Computed values

DFT (PBEsol) predicts that the perovskite phase of KNbO3 ((111) layer biaxially strained by -2%, R3m space group, pseudocubic axes a, b, c sorted from shortest to longest) (remark: not checked against measurements) has a mean polar off-centring of niobium along the a axis of 0.093 angstrom, a mean polar displacement Δ_Nb along b of 0.093 angstrom and a polar displacement parallel to c averaged over niobium sites of 0.093 angstrom.